First-principles data

When HfTi3Si3Ge (space group Pm) (+2.4% biaxial strain in the (010) plane) is calculated with rSCAN, the D(E) averaged from about 0.2 eV below to about 0.2 eV above EF is 0.301 states/eV per atom, the E_strained − E_unstrained is 14.24 meV atom⁻¹ and the ⟨σ∥⟩ (tension positive) is 6.035 GPa.

When ZrNbN₂ (space group Pmm2) is calculated with revPBE, the D(E) averaged from about 0.2 eV below to about 0.2 eV above EF is 0.521 states/eV per atom and the ⟨vF⟩ is 3.371 10⁵ m/s.

We ran LDA on ordered W₀.₅Mo₀.₅N (space group P3̄m1) (+3% biaxial strain in the (0001) plane) and found that its D(E) averaged from about 0.2 eV below to about 0.2 eV above EF is 0.460 states/eV per atom and its ⟨vF⟩ is 6.837 10⁵ m/s.

When Cu₆InBi (space group Pmm2) (+3% biaxial strain in the (001) plane, other dimensions held) is calculated with LDA, the D(E) averaged from about 0.2 eV below to about 0.2 eV above EF is 0.280 states/eV per atom, the E_strained − E_unstrained is 22.58 meV atom⁻¹ and the ⟨σ∥⟩ (tension positive) is 7.856 GPa.

We ran PBEsol on HfNbTi₂Si₄ (space group Pmmm) (+1.6% biaxial strain in the (100) plane) and found that its D(E) averaged from about 0.2 eV below to about 0.2 eV above EF is 0.585 states/eV per atom, its E_strained − E_unstrained is 4.819 meV atom⁻¹ and its ⟨σ∥⟩ (tension positive) is 3.236 GPa.

When InGaSe₂Te (space group R3m) is calculated with LDA, the D(E) averaged from about 0.2 eV below to about 0.2 eV above EF is 0.285 states/eV per atom.

We ran PBE on Zr₄CN₃ (space group Cmmm) (+0.75% biaxial strain in the (001) plane) and found that its D(E) averaged from about 0.2 eV below to about 0.2 eV above EF is 0.290 states/eV per atom, its E_strained − E_unstrained is 2.003 meV atom⁻¹ and its ⟨σ∥⟩ (tension positive) is 3.595 GPa.

We ran rev-vdW-DF2 on NbMoN₂ (space group P6̄m2) (at 10 GPa) and found that its D(E) averaged from about 0.2 eV below to about 0.2 eV above EF is 0.379 states/eV per atom.

When BaPbV₂Se₆ (space group P6̄m2) (at 2 GPa) is calculated with PBE, the D(E) averaged from about 0.2 eV below to about 0.2 eV above EF is 0.803 states/eV per atom, the DOS spin polarization near EF is 74.43 % and the largest single-site spin moment (m_max) is 1.004 μB.

When LaYAu2Bi4 (space group P4mm) is calculated with revPBE, the D(E) averaged from about 0.2 eV below to about 0.2 eV above EF is 0.393 states/eV per atom.

When TiNi2Al (phase not stated) is measured, the Young's modulus is 262.3 GPa (reaction phase in brazed joint, nanoindentation). When L21-TiNi₂Al is calculated with PBE, the D(E) averaged from about 0.2 eV below to about 0.2 eV above EF is 0.877 states/eV per atom, the ⟨vF⟩ is 2.863 10⁵ m/s, the GH is 65.11 GPa, the Hill Young's modulus EH is 172.6 GPa, the elastic constant C11 is 213.0 GPa and the elastic constant C12 is 140.8 GPa.

When NbWAs₂P₂ (space group Cm) is calculated with PBEsol, the D(E) averaged from about 0.2 eV below to about 0.2 eV above EF is 0.444 states/eV per atom.

We ran PBEsol on Ta2AsP (space group Imm2) (+1.6% biaxial strain in the (100) plane) (remark: doubtful: the k-mesh, or the interpolation on it, may be too coarse) and found that its D(E) averaged from about 0.2 eV below to about 0.2 eV above EF is 0.140 states/eV per atom.

When K₂AgF₄ (space group I4/mmm) (+1.5% biaxial strain in the (110) plane) is calculated with vdW-DF-C09, the D(E) averaged from about 0.2 eV below to about 0.2 eV above EF is 0.387 states/eV per atom, the E_strained − E_unstrained is 1.244 meV atom⁻¹ and the ⟨σ∥⟩ (tension positive) is 0.824 GPa.

We ran revPBE on HfZrC2 (space group R-3m) (+5.4% shear strain between [0001] and [1-100]) and found that its D(E) averaged from about 0.2 eV below to about 0.2 eV above EF is 0.138 states/eV per atom.

We ran LDA on ReVS₂Se₂ (space group P3m1) (at 1.5 GPa) and found that its D(E) averaged from about 0.2 eV below to about 0.2 eV above EF is 0.893 states/eV per atom.

When Pd (Fm-3m) is measured, the shear modulus is 46.1 GPa (fcc), the Young's modulus is 115 GPa (fcc, 293 K, static), the C11 is 226.2 GPa (280 K) and the C12 is 175.2 GPa (280 K). We ran PBE on Pd (space group Fm-3m) and found that its D(E) averaged from about 0.2 eV below to about 0.2 eV above EF is 2.238 states/eV per atom, its ⟨vF⟩ is 2.773 10⁵ m/s, its GH is 45.51 GPa, its Hill Young's modulus EH is 125.4 GPa, its elastic constant C11 is 205.5 GPa and its elastic constant C12 is 154.7 GPa.

We ran r²SCAN on TiCo (space group Pm-3m) (+0.75% biaxial strain in the (001) plane) and found that its D(E) averaged from about 0.2 eV below to about 0.2 eV above EF is 0.603 states/eV per atom, its ⟨vF⟩ is 4.143 10⁵ m/s, its DOS spin polarization near EF is 64.65 %, its largest single-site spin moment (m_max) is 1.384 μB, its E_strained − E_unstrained is 1.199 meV atom⁻¹ and its ⟨σ∥⟩ (tension positive) is 2.262 GPa.

When WAsBr (space group P6̄m2) (at 1.5 GPa) is calculated with LDA, the D(E) averaged from about 0.2 eV below to about 0.2 eV above EF is 0.741 states/eV per atom.

We ran PBE on ZrHfNbN₃ (space group Imm2) and found that its D(E) averaged from about 0.2 eV below to about 0.2 eV above EF is 0.319 states/eV per atom.

We ran LDA on Fe₃Ir₂Co₃Ga₂ (space group P4mm) and found that its D(E) averaged from about 0.2 eV below to about 0.2 eV above EF is 0.634 states/eV per atom, its DOS spin polarization near EF is -41.04 % and its largest single-site spin moment (m_max) is 2.821 μB.

We ran AM05 on ordered Sn₀.₁Si₀.₄Ge₀.₅ (space group R3m) (+1% biaxial strain in the (0001) plane) and found that its D(E) averaged from about 0.2 eV below to about 0.2 eV above EF is 0.037 states/eV per atom.

We ran PBE on TaTiRe₂ (space group P2/m) (-1% biaxial strain in the (001) plane) and found that its D(E) averaged from about 0.2 eV below to about 0.2 eV above EF is 0.504 states/eV per atom, its E_strained − E_unstrained is 3.989 meV atom⁻¹ and its ⟨σ∥⟩ (tension positive) is -3.997 GPa.

When Ca₂CuFeO₄ (space group P4/mmm) is calculated with r²SCAN, the D(E) averaged from about 0.2 eV below to about 0.2 eV above EF is 0.129 states/eV per atom, the DOS spin polarization near EF is -7.01 % and the largest single-site spin moment (m_max) is 3.332 μB.

When V6AsN2 (space group P312) (on the lattice of V6PN2) is calculated with r²SCAN, the D(E) averaged from about 0.2 eV below to about 0.2 eV above EF is 0.651 states/eV per atom.

We ran PBEsol on Hf₂ZrAl (space group Pmm2) (+1.6% biaxial strain in the (010) plane) and found that its D(E) averaged from about 0.2 eV below to about 0.2 eV above EF is 0.884 states/eV per atom, its ⟨vF⟩ is 2.720 10⁵ m/s, its E_strained − E_unstrained is 4.955 meV atom⁻¹ and its ⟨σ∥⟩ (tension positive) is 2.538 GPa.

When SiIn (space group I-4m2) (at 0.5 GPa) is calculated with PBE, the D(E) averaged from about 0.2 eV below to about 0.2 eV above EF is 0.470 states/eV per atom and the ⟨vF⟩ is 10.36 10⁵ m/s.

We ran PBE on VSn₂ (space group P6₄22) (+3.6% uniaxial strain along [0001]) and found that its D(E) averaged from about 0.2 eV below to about 0.2 eV above EF is 0.609 states/eV per atom, its DOS spin polarization near EF is 17.05 % and its largest single-site spin moment (m_max) is 0.818 μB.

When Ca₂SnPBr₃ (space group P4/mmm) (+1.5% uniaxial strain along [100]) is calculated with LDA, the D(E) averaged from about 0.2 eV below to about 0.2 eV above EF is 0.132 states/eV per atom.

When Zn₃TlPAs₂ (space group P6̄m2) (-1% biaxial strain in the (0001) plane) is calculated with WC, the D(E) averaged from about 0.2 eV below to about 0.2 eV above EF is 0.396 states/eV per atom.

When TiAl2 (space group Cmmm) (-2.4% uniaxial strain along [100]) is calculated with r²SCAN+rVV10, the D(E) averaged from about 0.2 eV below to about 0.2 eV above EF is 0.384 states/eV per atom.

We ran r²SCAN on Mn₃Co₃Sn₂ (space group Amm2) (-3% biaxial strain in the (001) plane, other dimensions held) and found that its D(E) averaged from about 0.2 eV below to about 0.2 eV above EF is 0.538 states/eV per atom, its DOS spin polarization near EF is -29.79 % and its largest single-site spin moment (m_max) is 3.502 μB.